Formula, Space group, System, Method, Remark, Result
In2Ga4Te5Se, -, "antimony on the tellurium site (site 3 of 5) in a sheet, 1 out of 15", DFT-r2SCAN, -, calculated largest gap near E_F 1.597 eV; calculated energy gap between occupied and unoccupied states 0.000 eV
V6MoFe, P4/mmm, "neutral vanadium vacancy (site 1 of 3), 32 atoms per supercell", DFT-PBEsol, -, mean density of states in a window of roughly ±0.4 eV centred on E_F 1.002 states/eV per atom
Y4N2STe2, C2/m, "neutral hydrogen in an interstitial position, 27 atoms per supercell", DFT-r2SCAN, -, largest displacement of a host atom 0.299 Å
Mg2ZnCd3SeSTe4, Cm, -, DFT-r2SCAN, -, avg. distance from Mg to its 4 NNs 2.662 Å; avg. distance from Zn to its 4 NNs 2.598 Å
(11-20) Co3Ni surface, R-3m, film thickness 7.3 Å, HSE03, doubtful: it includes the strain energy of another functional's geometry, γ_surf 1.9 J/m^2
Ni6Cu3Sn2Sb, P-3m1, "(10-10) surface, 10.8 Å film", DFT (LDA), -, workfunction 4.9 eV
NbW4S5Se5, Cm, "sheet, 2 layers", rev-vdW-DF2, "doubtful: the average over energy may be far from the value at the Fermi level itself, and can even change the other way", mean density of states in a window of roughly ±0.2 eV centred on E_F 0.298 states/eV per atom
(11-20) MnCu3Al6 surface, P3m1, film thickness 4.1 Å, DFT-HSE06, doubtful, mean density of states in a window of roughly ±0.2 eV centred on E_F 0.261 states/eV per atom
HfTiGe2O8, Pmmm, "nitrogen on the oxygen site (next to 2 Ge and 1 Ti), 1 out of 32", DFT-PBEsol, -, calculated largest gap near E_F 1.048 eV; calculated energy gap between occupied and unoccupied states 1.048 eV
Cu3PSe4 (copper selenophosphate), P-43m, "arsenic on the selenium site, 1 out of 16", PBEsol+D3, -, mean density of states in a window of roughly ±0.4 eV centred on E_F 0.418 states/eV per atom
(110) BaSr2Zn surface, P4/mmm, film thickness 8.4 Å, SOGGA, doubtful, mean density of states in a window of roughly ±0.2 eV centred on E_F 1.198 states/eV per atom
Al4AsPSb2, P2/m, -, SCAN+rVV10, -, mean density of states in a window of roughly ±0.4 eV centred on E_F 0.331 states/eV per atom
double perovskite LiLa2NbO6, -, -, DFT-r2SCAN, -, ΔH_f -3.3 eV atom⁻¹
(100) CaMgZn2Al surface, I-4m2, film thickness 6.3 Å, DFT-HSE06, -, workfunction 3.3 eV
(101) Ru2CoAl3 surface, P4/mmm, film thickness 8.4 Å, r2SCAN+SOC, doubtful: it includes the strain energy of another functional's geometry, γ_surf 2.7 J/m^2
(100) LaCuS2 surface, Pnma, film thickness 7.2 Å, DFT-HSE06, -, calculated energy gap 2.9 eV
Y3Ir7B2, C2/m, "neutral iridium vacancy (6-fold site), 36-atom simulation cell, with respect to the elemental phases", DFT-PBEsol, -, E_form 2.5 eV
Ca2Mg10AlIn2Ga, C2, -, DFT-r2SCAN, doubtful: the cell and its end members may not have kept one structure, ΔE_mix vs. C2/c CaMg5InGa and C2/c CaMg5AlIn 3.209 meV atom⁻¹
AgBS2, -, "(001) slab, film thickness ~9 Å, plane indexed on the ordered lattice", HSE12, -, electron affinity χ 3.8 eV
(001) TaVB3 surface, Cmcm, film thickness 4.6 Å, PET-MAD-S 1.6 (machine-learned potential), -, γ_surf 3.4 J/m^2
La2Ir3CoSi4, P-4m2, "barium on the lanthanum site, 1 out of 6", DFT-HSE06, -, substitution energy E_sub 2.2 eV
Tl2BiAsTe4, P2/m, "neutral oxygen in an interstitial position, 32-atom simulation cell, with respect to the elemental phases", DFT-HSE06, doubtful: it includes the strain energy of another functional's geometry, E_form 0.6 eV
Ti6In6PN2, C2/m, -, PET-OMAD-S (machine-learned potential), -, Voigt–Reuss–Hill shear modulus 58.30 GPa; E_Hill 146.6 GPa; highest phonon frequency at q = 0 for the cell used in the calculation 561.6 cm⁻¹; ΔE_mix vs. R-3m Ti2In2N and R-3m Ti2In2P 27.51 meV atom⁻¹; Poisson's ratio (Hill) 0.257; polycrystalline longitudinal elastic wave velocity v_l 5.173 km s⁻¹
BeZnSeTe, P3m1, -, DFT-PBEsol, -, volume 22 A^3/atom